Computed values

Task: estimate the ωB97X-D3(BJ) result for gaseous WCl4(NH2)⁺ (singlet, cation of: amidotetrachlorotungsten).
Answer: largest Cl-W-N angle 120 degrees